DFT results

r2SCAN gives Mg2Ag3Ga3 [Pmmm] a wavelength of the dip in R(λ) of 610 nm and a reflectance at the dip of 71 %.
r²SCAN+rVV10 predicts that Sr2Pd4Bi3Sb [P-4m2] has a wavelength of the dip in R(λ) of 490 nm and a reflectance at the dip of 28 %.
r2SCAN gives Sc3PtAg2 [Cmmm] a wavelength of the dip in R(λ) of 480 nm and a reflectance at the dip of 28 %.
r2SCAN gives CuGaO2 [I-42d] a wavelength of the dip in R(λ) of 610 nm and a reflectance at the dip of 10 %.
r2SCAN predicts that ScRh3Ge2 [P63/mmc] has a wavelength of the dip in R(λ) of 440 nm and a reflectance at the dip of 43 %.
r2SCAN gives Cu4AgAu [F-43m] a wavelength of the dip in R(λ) of 620 nm and a reflectance at the dip of 62 %.
r2SCAN gives CuZn2 [Cmcm] a wavelength of the dip in R(λ) of 600 nm and a reflectance at the dip of 41 %.
r2SCAN gives Ti3Ni4Zn2 [P-3m1] a wavelength of the dip in R(λ) of 690 nm and a reflectance at the dip of 49 %.
r²SCAN+rVV10 gives La2AsBr2 [P-3m1] a wavelength of the dip in R(λ) of 610 nm and a reflectance at the dip of 13 %.
r2SCAN gives V2NiPd [P4/mmm] a wavelength of the dip in R(λ) of 540 nm and a reflectance at the dip of 57 %.
r2SCAN predicts that Hf3ZrCo2 [Pmc21] has a wavelength of the dip in R(λ) of 570 nm and a reflectance at the dip of 50 %.
r2SCAN gives LaCuGeN [P4/nmm] a wavelength of the dip in R(λ) of 500 nm and a reflectance at the dip of 25 %.
r2SCAN predicts that PtInTe [Pca21] has a wavelength of the dip in R(λ) of 670 nm and a reflectance at the dip of 43 %.
r2SCAN gives RuZn2Ga [P21/m] a wavelength of the dip in R(λ) of 400 nm and a reflectance at the dip of 42 %.
r2SCAN gives Ag5BS4 [Pmmn] a wavelength of the dip in R(λ) of 400 nm and a reflectance at the dip of 27 %.
r2SCAN gives YCu2B2C [I4/mmm] a wavelength of the dip in R(λ) of 460 nm and a reflectance at the dip of 38 %.
r2SCAN gives Y4SbPS2 [P2/m] a wavelength of the dip in R(λ) of 700 nm and a reflectance at the dip of 19 %.
r2SCAN predicts that Ti5Al [P-62m] has a wavelength of the dip in R(λ) of 400 nm and a reflectance at the dip of 52 %.
r2SCAN predicts that CaHfIr2 [P4/mmm] has a wavelength of the dip in R(λ) of 420 nm and a reflectance at the dip of 32 %.
r²SCAN+rVV10 predicts that Y2AgBi4 [P-4m2] has a wavelength of the dip in R(λ) of 620 nm and a reflectance at the dip of 46 %.
r2SCAN predicts that Mg4Ag5Al [P4/mmm] has a wavelength of the dip in R(λ) of 740 nm and a reflectance at the dip of 62 %.
r2SCAN predicts that Y6As2PSe3 [C2/m] has a wavelength of the dip in R(λ) of 660 nm and a reflectance at the dip of 6 %.
r²SCAN+rVV10 gives Sn2TeS [R-3m] a wavelength of the dip in R(λ) of 490 nm and a reflectance at the dip of 62 %.
r2SCAN predicts that BaSrPd2 [Amm2] has a wavelength of the dip in R(λ) of 620 nm and a reflectance at the dip of 40 %.
r2SCAN gives CaRh6Sb4 [P-6m2] a wavelength of the dip in R(λ) of 650 nm and a reflectance at the dip of 49 %.
r2SCAN gives RhZn4 [I4/m] a wavelength of the dip in R(λ) of 410 nm and a reflectance at the dip of 48 %.
r2SCAN gives LaMgPd2P2 [P-3m1] a wavelength of the dip in R(λ) of 630 nm and a reflectance at the dip of 31 %.
r2SCAN predicts that LaSc4Pd5 [P4/mmm] has a wavelength of the dip in R(λ) of 400 nm and a reflectance at the dip of 27 %.
r2SCAN gives LaCu4P3 [P4/mmm] a wavelength of the dip in R(λ) of 520 nm and a reflectance at the dip of 32 %.
r2SCAN gives Cr2CoB2 [Immm] a wavelength of the dip in R(λ) of 420 nm and a reflectance at the dip of 51 %.
r2SCAN predicts that Zr3NbO [Pm-3m] has a wavelength of the dip in R(λ) of 410 nm and a reflectance at the dip of 52 %.
r2SCAN predicts that TaCo4Zn [F-43m] has a wavelength of the dip in R(λ) of 420 nm and a reflectance at the dip of 51 %.